Simulation summary

Q: What does r2SCAN give for an amorphous TaO2.14N0.24/GaN gate stack (remark: a learned potential made the glass)?
A: The insulator density is 7.272 g/cm³ and the insulator's optical permittivity is 4.329.

Task: estimate the r²SCAN+rVV10 with HSE06 band edges result for NbB2(10-11) (P6/mmm) on RbH(100) (Fm-3m) (remark: this method failed a lab check: a barrier's change between two metals on one substrate).
Answer: electron barrier 0.52 eV and hole barrier 3.39 eV

Task: estimate the r2SCAN result for the In0.25Ga0.75N/GaN(0001) heterojunction with an interfacial Sb_N defect (sheet concentration of 2.85×10¹⁴ atoms/cm²).
Answer: energy relative to the main interface site (in place of N, in the interior of GaN) 0.64 eV, energy relative to the main interface site (in place of N, in the sixth atomic layer of GaN) 0.63 eV, energy relative to the main interface site (in place of N, in the fourth atomic layer of GaN) 0.60 eV, energy relative to the main interface site (in place of N, in the second atomic layer of GaN) 0.48 eV, energy relative to the main interface site (in place of N, in the first atomic layer of In0.25Ga0.75N) 0.00 eV and energy relative to the main interface site (in place of N, in the interior of In0.25Ga0.75N) 0.14 eV

Q: What does r²SCAN+rVV10 with HSE06 band edges give for Fd-3m ZrW2(111) on R3m InSe(0001) (remark: this method failed a lab check: a barrier's change between two metals on one substrate)?
A: The electron barrier is 0.66 eV and the hole barrier is 0.47 eV.